Compound; Space group; System; Functional; Remark; Result
trigonal platinum arsenide PtAs; #164; -; DFT-r2SCAN; -; E_f -0.40 eV/atom
rhombohedral AlGa2BAs4; #160; -; PET-OMAD-S (machine-learned potential); -; "Hill shear modulus 42.51 GPa; Hill Young's modulus EH 107.4 GPa; elastic tensor component C11 133.4 GPa; elastic tensor component C12 47.30 GPa; elastic tensor component C13 38.65 GPa; elastic tensor component C33 165.9 GPa"
fergusonite LaNbO4; C2/c; +2.4% biaxial strain in the (001) plane; PET-OMAD-S (machine-learned potential); -; "energy difference ΔE with respect to the unstrained lattice 4.822 meV atom⁻¹; ⟨σ∥⟩ (tension positive) 1.228 GPa"
tetragonal sodium aluminum tin telluride NaAlSnTe4; #82; -; DFT-PBEsol; -; bulk modulus B0 15 GPa
tetragonal copper zinc chloride Cu2ZnCl4; #111; -; DFT-r2SCAN; -; "lowest optical phonon frequency at Γ (imaginary shown as negative) 45.46 cm^-1; average high-frequency dielectric constant 3.669; zero-frequency electronic refractive index (directional average) 1.915"
hexagonal lanthanum nickel copper germanide La2NiCuGe2; #187; -; DFT-r2SCAN; -; "basal-plane resistivity due to electron-phonon scattering at 300 K 24.48 uOhm cm; c-axis resistivity due to electron-phonon scattering at 300 K 484.0 uOhm cm; EPC constant λ 0.285; average distance an electron travels between collisions at 300 K 7.991 nm"
Cs2SICl3Br2; Fmm2; -; DFT (LDA); doubtful: it includes the strain energy of another functional's geometry; excess enthalpy over a mechanical mixture of I4/mmm Cs2SCl4Br2 and I4/mmm Cs2SI4Br2 16.67 meV atom⁻¹
trigonal Ga2InPSb2; #156; -; DFT-HSE06; -; calculated bandgap 0.00 eV
orthorhombic ScGeSe3; #36; -0.5% biaxial strain in the (010) plane; r2SCAN+rVV10; -; "maximum distance from Se to its first-shell neighbors 3.034 angstrom; (010) out-of-plane strain 0.415 %"
LaCu2Si2; Fmmm; -; PET-OMAD-S (machine-learned potential); -; atomic volume 16.5 Å³/atom
MoP; Cmcm; -; DFT (LDA); -; lowest optical phonon frequency at Γ (imaginary shown as negative) 90.78 cm^-1
rhombohedral yttrium scandium aluminum nitride Y2ScAlN4; #160; -; DFT-HSE06; -; calculated lowest direct bandgap 2.250 eV
La2Mn2O3S2; I4/mmm; -; r2SCAN+rVV10; not the ground state; magnetization M 1.11 μB/atom
cubic IrRhCdAl intermetallic; #216; -; OFR2; -; atomic volume 14.8 Å³/atom
monoclinic InAlZn4Sr2Si2; #5; -; DFT-PBEsol; -; "mean bond length at the Al site for 4-fold coordination 2.558 angstrom; mean bond length at the In site for 4-fold coordination 2.684 angstrom"
orthorhombic ordered AlAs0.75Sb0.25; #38; -; DFT (LDA); -; "reciprocal of the direction-averaged inverse hole effective mass 0.214 m_0; Hill shear modulus 39.62 GPa; Hill Young's modulus EH 99.67 GPa; isotropic Poisson ratio (VRH) 0.258; empirical Vickers hardness estimate 5.982 GPa"